Crystal & System & Functional & Remark & Result \\
\hline
step in which adsorbed CH3C(CH)CHC(CH3)CH2O and adsorbed O react to give adsorbed CH3C(C)CHC(CH3)CH2O and adsorbed OH on Ru(0001) & - & harmonic transition-state theory on RPBE//rev-vdW-DF2 & - & log10 of the forward rate constant in s⁻¹ (200 °C, per site at unit coverages) -0.7; log10 of the forward rate constant in s⁻¹ (300 °C, per site at unit coverages) 1.8; log10 of the forward rate constant in s⁻¹ (400 °C, per site at unit coverages) 3.6; log10 of the backward rate constant in s⁻¹ (300 °C, per site at unit coverages) 3.9 \\
step in which adsorbed CH3C(O)2CHC(CH3)O and adsorbed O react to give adsorbed CH3C(O)2CHC(CH2)O and adsorbed OH on Mo(110) & - & harmonic transition-state theory on r²SCAN+rVV10//rev-vdW-DF2 & the same calculation in rev-vdW-DF2 missed its lab check on barriers; the barrier may be too low, as DFT didn't follow the whole path & log10 of the forward rate constant in s⁻¹ (200 °C, per site at unit coverages) -0.3; log10 of the forward rate constant in s⁻¹ (300 °C, per site at unit coverages) 2.0; log10 of the forward rate constant in s⁻¹ (400 °C, per site at unit coverages) 3.6; log10 of the backward rate constant in s⁻¹ (300 °C, per site at unit coverages) 7.3 \\
reaction CCHC* → CHC* + C* on Rh(111) precovered with 4.0 CO per nm² & supercell area of 1.01 nm² & harmonic transition-state theory on r²SCAN+rVV10//rev-vdW-DF2 & the same calculation in rev-vdW-DF2 missed its lab check on clean surfaces' barriers; the slab's lower magnetic state isn't used & log10 of the forward rate constant in s⁻¹ (200 °C) 0.9; log10 of the forward rate constant in s⁻¹ (300 °C) 3.1; log10 of the forward rate constant in s⁻¹ (400 °C) 4.7; log10 of the backward rate constant in s⁻¹ (300 °C, per site at unit coverages) 2.4 \\
the reaction Ir(MeCp)(chd)* + O* → Ir(MeCp)* + cyclo[CH(O)CHCH2CH2CHCH]* on Ir(111) precovered with 7.4 O per nm² & 1.61 nm² cell, chd: 1,3-cyclohexadiene & harmonic transition-state theory on r²SCAN+rVV10//rev-vdW-DF2 & the same calculation in rev-vdW-DF2 missed its lab check on clean surfaces' barriers; an adsorbed state may be short-lived; the path may rise further; only an estimate, as no saddle converged; may be too fast, as any rise to the separated fragments isn't counted & log10 of the forward rate constant in s⁻¹ (200 °C, per site at unit coverages) -1.4; log10 of the forward rate constant in s⁻¹ (300 °C, per site at unit coverages) 1.1; log10 of the forward rate constant in s⁻¹ (400 °C, per site at unit coverages) 2.9 \\